Simulation summary

| Formula | Space group | Method | Result |
|---|---|---|---|
| Cu$_{2}$Mg$_{3}$Sr | No. 191 | r2SCAN | mean atoms-in-molecules (AIM) charge on Sr 1.31 e; mean atoms-in-molecules (AIM) charge on Mg 1.17 e; mean atoms-in-molecules (AIM) charge on Cu -2.40 e |
| NbRbFr$_{2}$F$_{6}$ | No. 225 | r2SCAN | formation energy relative to the convex hull 16 meV per atom; theoretical density 5.66 g/cm3; E$_{form}$ (SOC) -3.020 eV per atom |